Simulation summary

Mg4SSe2Te (space group P-4m2), +0.8% uniaxial strain along [110]
functional: PBEsol
remark: without LO-TO splitting
ω_max(Γ): 331 cm^-1

Mn₈B₃C (space group P422)
functional: MACE-MPA-0 (machine-learned potential)
remark: without LO-TO splitting
ω_max(Γ): 458 cm^-1

YCuOS (space group P4/nmm), under 5 GPa
functional: Hartree-Fock
remark: without LO-TO splitting
ω_max(Γ): 584 cm^-1

LaCuSn (space group F4̄3m)
functional: LDA
remark: without LO-TO splitting
ω_max(Γ): 157 cm^-1

Al₂SiS (space group I4̄2d), [100] axis strained uniaxially by -2%
functional: PBEsol
remark: without LO-TO splitting
ω_max(Γ): 470 cm^-1

L12 Ni3Fe (space group Pm-3m), +2.4% biaxial strain in the (001) plane
functional: MACE-MPA-0 (machine-learned potential)
remark: without LO-TO splitting
ω_max(Γ): 261 cm^-1

bismuth orthotantalate (space group I4₁/a)
functional: HISS
remark: without LO-TO splitting
ω_max(Γ): 844 cm^-1

MnSnNi₁₀ (space group C2/m)
functional: r2SCAN
remark: without LO-TO splitting
ω_max(Γ): 296 cm^-1